compound & space group & case & method & remark & result \\
\hline
wurtzite aluminium nitride & P6_3mc & defect pair of aluminum-site boron and aluminum-site yttrium & HSE06 & shallow levels aren't counted & highest stable charge state 1 e; lowest charge at which the defect is stable -1 e \\
barium fluorogermanate & R-3m & (01-12)-oriented surface, outermost layer F, subsurface 2 F & r²SCAN & - & computed surface bandgap E_g 6.60 eV \\
zinc-blende ZnTe & - & carbon interstitial migration, charge state 0 & r²SCAN & this method missed its lab check & three-dimensional diffusion barrier 0.93 eV \\
stannite-type CZSiS & - & copper vacancy & r²SCAN with HSE06 band edges & - & (−/0) acceptor level above the valence band 0.15 eV; (−/0) acceptor level below the conduction band 2.39 eV \\
KRe2O4F7 & P2/c & - & r²SCAN+rVV10 & - & d_NN(Re–O) 1.67 Å; d_NN(Re–F) 1.86 Å; d_NN(K–F) 2.72 Å \\
AgZn2AlSe4 & I-42m & Zn on Ag's site & HSE06 & - & (0/+) donor level above the valence band 2.19 eV; (0/+) donor level below the conduction band 0.03 eV \\
AlVMoO7 & Pnma & (1 0 0)-oriented surface, outermost layer O, subsurface MoO2, from the bulk band edges & HSE06 & - & electron affinity χ 5.9 eV \\
ordered Zr0.125Ti0.875N & Fm-3m & (1 1 1)-oriented surface, outermost layer a half-occupied layer of Ti, subsurface 4 N & r²SCAN & - & workfunction 3.7 eV \\
rhombohedral YOF & R-3m & C on O's site & r²SCAN with HSE06 band edges & further charges may be stable & (−/0) acceptor level above the valence band 3.57 eV; (−/0) acceptor level below the conduction band 3.07 eV; (2−/−) double acceptor level above the valence band 4.29 eV; (2−/−) double acceptor level below the conduction band 2.35 eV \\
Be2PN3 & Cmc2_1 & interstitial nitrogen & r²SCAN with HSE06 band edges & - & zero-phonon line for electron capture in charge state 0 3.68 eV; relaxation energy for electron capture in charge state 0 0.90 eV; mean phonon energy of the q → q − 1 electron-capture transition with q = 0 123 meV; lower limit of the Huang-Rhys parameter for electron capture at q = 0 7.3; classical barrier height E_b for radiationless electron capture at defect charge 0 2.16 eV; vertical emission energy for radiative electron capture by the 0 state 2.78 eV \\
Co0.5Ni1.5MnSn & Fm-3m & random solid solution & r²SCAN & - & mean separation between nearest-neighbor cobalt and manganese atoms 2.60 Å; mean separation between nearest-neighbor cobalt and tin atoms 2.62 Å; mean separation between nearest-neighbor nickel and manganese atoms 2.61 Å; mean separation between nearest-neighbor nickel and tin atoms 2.60 Å \\
dicalcium hexaborate & P2_1/c & interstitial calcium & r²SCAN with HSE06 band edges & - & zero-phonon line (ZPL) for hole capture at q = +1 4.88 eV; E_rel (h⁺ capture at q = +1) 2.04 eV; average phonon energy for hole capture in charge state +1 98 meV; Huang–Rhys factor S (lower bound, hole capture, q = +1) 20.8; classical hole capture barrier from the configuration coordinate diagram (initial charge +1) 0.99 eV; luminescence band maximum for radiative capture of a hole by the defect with charge +1 2.84 eV \\